Simulation summary

vdW-DF-C09 run on Sr2TeS (space group P4/mmm) finished: energy of mixing from SrTe and SrS in the Fm-3m structure = 103.3 meV/atom